Crystal & Symmetry & Case & Method & Surface energy [J/m²] \\
\hline
Ca3Ga2P4 & No. 15 & (10-1) surface & r2SCAN & 0.58 \\
Y2NiAlGe5 & No. 38 & (113) surface, nonmagnetic calculation & r2SCAN & 1.05 \\